4H-SiC in P63mc, Sc on Si's site next to interstitial O, 4H polytype, charge +1, spin 1, on the quasi-cubic site of Si, about C1 symmetry, nucleus: C with 1 O at 1.37 Å, 2 Si at 1.83 Å and 1 Sc at 2.48 Å, with the most spin
functional: r2SCAN on HSE06 geometries
remark: the ground state is unsure; in a test radical the isotropic part was over 25% off the all-electron value
carbon-13 contact hyperfine coupling: 62.7 MHz
axial component b of the carbon-13 hyperfine tensor (A∥ = a + 2b): 31.1 MHz

cubic diamond (C), defect pair of a substitutional tin atom and a substitutional boron atom, charge 0, spin 1/2, about C3v symmetry, nucleus: C with 4 C at 1.51 to 1.56 Å, 4.37 Å from the atom with the most spin, mean of 3 alike
functional: r2SCAN on HSE06 geometries
remark: in a test radical the isotropic part was over 25% off the all-electron value
carbon-13 contact hyperfine coupling: 4.41 MHz
axial component b of the carbon-13 hyperfine tensor (A∥ = a + 2b): 1.71 MHz